compound & case & theory & remark & largest harmonic wavenumber of the hydrogen vibrations [cm⁻¹] & Bader charge of the hydrogen atom [e] \\
\hline
oxygen vacancy occupied by one hydrogen atom in amorphous InGaZnO4 (quench rate 3 K/ps) & charge state -1, H bonded to Zn (1.60 Å) and In (1.96 Å), closest O 2.30 Å away from H & r2SCAN meta-GGA & a learned potential made the glass; this method's wavenumbers just missed their lab check & 1552 & -0.41 \\